crystal  system  theory  remark  XPS chemical shift of Ta 4f7/2 vs. Ta bonded to 5 Cl in TaCl<sub>5</sub>(g) (adsorbate-free surface work function added) [eV]
clean (110)-oriented NiAl surface  Ta atom (bonded to 5 Cl, and to Ni of the surface) of intact adsorbed TaCl5, areal coverage of 1.08 per square nanometer  PBEsol ΔSCF on r²SCAN+rVV10 geometries  not checked against measurements; less sure for a transition metal in a compound  -4.16